Task: estimate the DFT-r2SCAN result for interstitial carbon paired with interstitial carbon in diamond (C) (ground-state structure at each charge state q).
Answer: relaxation volume of the defect with charge 0 19.6 Å³, lowest (most negative or least positive) strain derivative of the formation energy among defect orientations, (001) biaxial tension, q = 0 -1167 meV/%, max. slope of formation energy vs. (001) biaxial tensile strain across orientational variants of the defect, charge 0 -640 meV/%, rate of change of the formation energy with uniaxial-stress tensile strain along [110], q = 0, lowest value over orientations -638 meV/% and maximum ∂E$_{form}$/∂ε over orientations, uniaxial tension along [110] with lateral relaxation, charge state 0 -149 meV/%

Q: What does transition-state theory on optB88-vdW//r2SCAN+rVV10 give for the reaction O-[C6H11]* + MoCl5 → O-MoCl4* + [C6H11]Cl at a full inhibitor layer of 3-hexyne (bound by hexyne + H* → C6H11*; 2.5 per nm²), less one molecule per cell, on amorphous HfO$_2$ with 6.7×10¹⁴ OH/cm² (1.19 nm² supercell, gas pressure 10 Pa) (remark: not checked against measurements; one patch of a glass that a learned potential made; with estimated vibrations)?
A: The log10 of the rate constant from the adsorbed state in s⁻¹ at 400 °C is 1.0.